Calculated properties

At the r²SCAN+rVV10 level, the reaction O-H* + InMe3 → O-InMe2* + CH4 (InMe3 = trimethylindium) at a full inhibitor layer of butanethiol (bound by BuSH + OH* → C4H9S* + H2O; 3.3 per nm²) on non-crystalline HfO2 with 6.7 surface OH groups per square nanometer (simulation cell cross-section 1.19 nm²) (remark: one patch of a glass that a learned potential made) shows a H–C distance between the reacting atoms in the transition state of 1.44 Å, an In–O distance between the reacting atoms in the transition state of 3.11 Å, an O–H distance between the reacting atoms in the transition state of 1.23 Å and an In–C distance between the reacting atoms in the transition state of 2.34 Å. According to r²SCAN+rVV10, the reaction O-H* + LaCp3 → O-La(C5H5)2* + CpH (LaCp3 = tris(cyclopentadienyl)lanthanum) at a full inhibitor layer of (dimethylamino)trimethylsilane (bound by SiMe3(NMe2) + H* → SiC3H9* + C2H7N; 2.8 per nm²) on amorphous SiO2 with 4.1 OH per nm² (1.45 nm² cell) (remark: a spectator ligand has slipped on or left its metal; one patch of a glass that a learned potential made; the slab has a lower form) has a H–C distance between the reacting atoms in the transition state of 1.31 Å, a La–O distance between the reacting atoms in the transition state of 2.67 Å, an O–H distance between the reacting atoms in the transition state of 1.37 Å, a shortest reacting La–C distance at the TS (of 5) of 2.94 Å and a reacting La-C distance at the transition state, longest of 5 of 2.98 Å. At the r²SCAN+rVV10 level, the reaction [C6H5N]H* + Ru(EtCp)2 → [C6H5N]Ru(EtCp)* + EtCpH (Ru(EtCp)2 = bis(ethylcyclopentadienyl)ruthenium) at a full inhibitor layer of aniline (bound by aniline → C6H6N* + H*; 2.7 per nm²), less one molecule per cell, on unpassivated a-Al2O3 slab without adsorbates (simulation cell cross-section 1.11 nm²) (remark: one patch of a glass that a learned potential made) shows a H–C distance between the reacting atoms in the transition state of 1.36 Å, a Ru–N distance between the reacting atoms in the transition state of 2.26 Å, a N–H distance between the reacting atoms in the transition state of 1.39 Å, a shortest reacting Ru–C distance at the TS (of 5) of 2.13 Å and a reacting Ru-C distance at the transition state, longest of 5 of 3.17 Å.